Calculated properties

Q: What does GGA-PBEsol give for MgCdTeS [Cm, #8]?
A: The formation energy is -0.76 eV/atom.